| Compound | Case | Functional | Remark | Area-normalized sliding barrier [meV Å⁻²] | Maximum shear stress along the interlayer sliding path [MPa] | 2D elastic stiffness constant C11 of the monolayer [N/m] | 2D elastic stiffness constant C12 of the monolayer [N/m] |
|---|---|---|---|---|---|---|---|
| bilayer of ZrSSe (S-Zr-Se from the bottom) on ZrSSe (Se-Zr-S from the bottom) sliding from AcB CaB to AcB AbC stacking | stacking notation starts at the bottom, capitals mark anions | r2SCAN+rVV10 | not checked against measurements | 1.018 | 237 | 77.6 | 15.5 |
| bilayer of H-WSeTe (Se-W-Te from the bottom) on H-WSeTe (Te-W-Se from the bottom) sliding from AbA BcB to AbA CaC stacking | stacking notation starts at the bottom, capitals mark anions | r2SCAN+rVV10 | not checked against measurements | 1.720 | 440 | 114.2 | 19.6 |
| MoSSe bilayer on the AbA BcB-to-AbA CaC sliding path, upper layer S-Mo-Se and lower layer Se-Mo-S (bottom to top) | ε_biaxial = -2%, registry given bottom first, anions in caps | r2SCAN+rVV10 | not checked against measurements | 1.689 | 466 | 152.8 | 35.0 |